1. 4H-carborundum, complex of a vanadium substitutional on Si and antisite C on the Si sublattice, 4H polytype, charge -1, spin 1, on the quasi-cubic site of Si and the quasi-cubic site of Si, about C1 symmetry, nucleus: Si with 4 C at 1.83 to 1.90 Å, 3.11 Å from the atom with the most spin: HSE06 (remark: the isotropic part lacks core polarization) principal ²⁹Si hyperfine value (smallest in size) -14.4 MHz, principal ²⁹Si hyperfine value (middle in size) -14.6 MHz, principal ²⁹Si hyperfine value (largest in size) -17.1 MHz
2. diamond cubic Si in Fd-3m, Au on Si's site next to Ga on Si's site, charge 0, spin 1, about C3v symmetry, nucleus: Si with 4 Si at 2.36 to 2.37 Å, 5.82 Å from the atom with the most spin, mean of 3 alike: HSE06 (remark: the ground state is unsure; the isotropic part lacks core polarization) principal ²⁹Si hyperfine value (smallest in size) -4.23 MHz, principal ²⁹Si hyperfine value (middle in size) -4.38 MHz, principal ²⁹Si hyperfine value (largest in size) -8.62 MHz